[r2SCAN on r2SCAN+rVV10 geometries] pristine monoclinic HfO2(001), intact adsorbed pyridine, coverage = 0.95/nm2 (remark: the surface is metastable, as it has a lower form; a bond of the surface opens): change in the vacuum energy level from the adsorbate-free to the adsorbate-covered surface = -1.10 eV
[r2SCAN on r2SCAN+rVV10 geometries] bare β-Si3N4(0001), intact adsorbed AlMe3, coverage 0.67 per nm² (remark: the surface is metastable, as it has a lower form; at best metastable, as a reacted form is lower): change in the vacuum energy level from the adsorbate-free to the adsorbate-covered surface = -1.10 eV
[r2SCAN on r2SCAN+rVV10 geometries] α-cristobalite SiO2(101) surface with 4.9 single silanol groups per nm², adsorbed product of the step O-Mo(NtBu)2(NMe2)* + H → O-Mo(NtBu)2* + HNMe2 (earlier: Mo(NtBu)2(NMe2)2 binds at O-H and loses NMe2 as HNMe2), coverage = 0.61/nm2 (remark: the product may have lower forms): change in the vacuum energy level from the adsorbate-free to the adsorbate-covered surface = -0.45 eV
[r2SCAN on r2SCAN+rVV10 geometries] amorphous Al2O3 surface with OH at an areal density of 7.2 nm⁻², intact adsorbed SiMe3Cl, coverage = 0.90/nm2 (remark: one small patch, and a learned potential made the glass; the surface is metastable, as it has a lower form; at best metastable, as a reacted form is lower): change in the vacuum energy level from the adsorbate-free to the adsorbate-covered surface = -0.10 eV